Calculated properties

[DFT (LDA)] WSiGe (Cmmm, orthorhombic), substitutional Sn on the Ge site, with 25% tin: DOS near EF (about ±0.4 eV) = 0.199 states/eV per atom
[DFT-PBEsol] Ta2WMoN4 (P-6m2, hexagonal): DOS near EF (about ±0.4 eV) = 0.317 states/eV per atom
[LAK] hexagonal HfB2: DOS near EF (about ±0.4 eV) = 0.086 states/eV per atom
[r2SCAN+D3(BJ)] AuCuSn2 (P3m1, trigonal), substitutional Li on the Au site (site 2 of 3), with 16.7% lithium: DOS near EF (about ±0.4 eV) = 0.327 states/eV per atom
[DFT-r2SCAN] Ni3IrSi4 (Pm, monoclinic), neutral antisite Ir on the Ni sublattice (site 2 of 3), periodic cell with 32 atoms: DOS near EF (about ±0.4 eV) = 0.257 states/eV per atom
[PW91] WN (P63/mmc), In substituting for W (site 2 of 2), 1 in 16: DOS near EF (about ±0.4 eV) = 0.316 states/eV per atom
[DFT-PBE] ScNbC2 (R-3m, rhombohedral), (0001) biaxial strain ε = -0.5% (a {111} plane of the underlying cubic structure): DOS near EF (about ±0.4 eV) = 0.176 states/eV per atom
[DFT-PBE] YPdAl (P31m, trigonal), neutral Pd vacancy defect (next to 3 Al and 6 Y), periodic cell with 27 atoms: DOS near EF (about ±0.4 eV) = 0.691 states/eV per atom
[DFT-PBEsol] ZrN (P6_3/mmc, hexagonal), neutral H interstitial, periodic cell with 36 atoms: DOS near EF (about ±0.4 eV) = 0.248 states/eV per atom
[DFT-r2SCAN] TaSe2, Nb substituting for Ta in a sheet, 1 in 12: DOS near EF (about ±0.4 eV) = 0.419 states/eV per atom
[DFT-PBE] BaSrPt2Sb6 (C2, monoclinic): DOS near EF (about ±0.4 eV) = 0.457 states/eV per atom
[DFT-PBEsol] ReSnS2Te2 (Imm2, orthorhombic), substitutional As on the Te site (3-fold site), with 8.33% arsenic: DOS near EF (about ±0.4 eV) = 0.367 states/eV per atom
[revPBE+D3(BJ)+SOC] Mg5Al3 (C2, monoclinic): DOS near EF (about ±0.4 eV) = 0.426 states/eV per atom
[GFN1-xTB (tight binding)] NbW2MoSe8 (Pmm2, orthorhombic), neutral Se vacancy defect (next to 2 Nb and 1 W), periodic cell with 24 atoms: DOS near EF (about ±0.4 eV) = 0.253 states/eV per atom
[DFT-r2SCAN] HfZr2TiN4 (P4/mmm, tetragonal): DOS near EF (about ±0.4 eV) = 0.403 states/eV per atom
[DFT-PBEsol] fluorite-type PtGa2 (Fm-3m, cubic), substitutional Au on the Pt site, 1/8 substitution (remark: doubtful): DOS near EF (about ±0.4 eV) = 0.427 states/eV per atom
[DFT (LDA)] Ti2OSSe (P-6m2, hexagonal), neutral Ti vacancy defect (3-fold site), periodic cell with 30 atoms: DOS near EF (about ±0.4 eV) = 0.478 states/eV per atom
[r2SCAN+D3(BJ)-ATM] HfTiGe2Si2 (F222, orthorhombic): DOS near EF (about ±0.4 eV) = 0.310 states/eV per atom
[DFT-r2SCAN] NbWO4 (P-6m2, hexagonal), substitutional Bi on the W site, +1.5% (0001) epitaxial strain, dopant fraction 1/4 (remark: doubtful): DOS near EF (about ±0.4 eV) = 0.462 states/eV per atom
[DFT-PBE] SnSiGe2 (P3m1, trigonal): DOS near EF (about ±0.4 eV) = 0.118 states/eV per atom
[AM05] VTiCN (R3m), Hf substituting for Ti, 1 in 7: DOS near EF (about ±0.4 eV) = 0.423 states/eV per atom
[RPBE+SOC] Ni6GeSi (P4/mmm) (remark: doubtful): DOS near EF (about ±0.4 eV) = 0.533 states/eV per atom
[DFT-PBE] MgCdZr2Ni4In2 (Amm2, orthorhombic): DOS near EF (about ±0.4 eV) = 0.600 states/eV per atom
[DFT-PBE] Au (Im-3m, cubic): DOS near EF (about ±0.4 eV) = 0.287 states/eV per atom
[PBE+D3(BJ)] LaAgAl3 (I4mm): DOS near EF (about ±0.4 eV) = 0.312 states/eV per atom
[DFT-PBEsol] NaZn13 (Fm-3c, cubic), neutral Zn vacancy defect (10-fold site), periodic cell with 28 atoms: DOS near EF (about ±0.4 eV) = 0.244 states/eV per atom
[DFT-r2SCAN] L12 NiPt3 (Pm-3m), Zn substituting for Pt, 16.7% Zn: DOS near EF (about ±0.4 eV) = 0.820 states/eV per atom, spin polarization near EF = -35.09 %, maximum site-projected spin moment = 0.900 Bohr magnetons
[DFT (LDA)] In2PSb (R3m, rhombohedral): DOS near EF (about ±0.4 eV) = 0.073 states/eV per atom
[DFT-PBE] TiTaNbAl9 (Fmm2, orthorhombic): DOS near EF (about ±0.4 eV) = 0.277 states/eV per atom
[DFT-r2SCAN] Ti3W3Al2C4 (P-3m1, trigonal), substitutional Fe on the Al site, with 16.7% iron: DOS near EF (about ±0.4 eV) = 0.337 states/eV per atom, spin polarization near EF = -5.07 %, M_tot per cell = 3.517 Bohr magnetons, maximum site-projected spin moment = 3.104 Bohr magnetons
[DFT-PBE] PtAu (P4/mmm, tetragonal) (remark: doubtful): DOS near EF (about ±0.4 eV) = 0.815 states/eV per atom
[DFT-PBEsol] NaFeAs (P4/nmm): DOS near EF (about ±0.4 eV) = 0.600 states/eV per atom